TiGeO4 (space group #119), -2% biaxial strain parallel to (001) by SCAN+rVV10 => elastic strain energy 11.17 meV per atom, mean in-plane normal stress in the tension-positive convention -6.737 GPa
PbSnO3 (space group #160) by GGA-PBEsol (remark: doubtful: two programs disagree under PBEsol) => static εr 62.1; vs observed: PbSnO3 (phase not stated): static permittivity 12 (ceramic, 293 K, at 1 MHz, high dielectric loss)
SnPtS4 (space group #156), superlattice period 1 + 1 by PET-MAD-S 1.6+D3(BJ) (machine-learned potential) => ΔHf -0.57 eV per atom
Al2PAsO8 (space group #65) by GGA-PBEsol => volume 8.6 Å^3/atom
rutile-type ZrO2 (space group P42/mnm), +1% biaxial strain in the (001) plane by GGA-PBEsol => elastic strain energy 2.399 meV per atom, mean in-plane normal stress in the tension-positive convention 3.303 GPa
Ti3Ir2NiZnAl2 (space group #38) by GGA-PBEsol => N(E) within ~0.2 eV of EF 0.599 states/eV per atom, shear modulus (VRH average) 79.61 GPa, VRH Young's modulus 208.4 GPa, Poisson's ratio (Voigt–Reuss–Hill average) 0.309, longitudinal sound velocity vl (polycrystalline) 5.629 km s⁻¹, vt (polycrystal) 2.962 km s⁻¹
WSiC2 (space group #31) by MACE-MPA-0 (machine-learned potential) => ΔHf 0.16 eV per atom
CaC4Se4 (space group #141) by GGA-PBEsol => ΔHf 0.25 eV per atom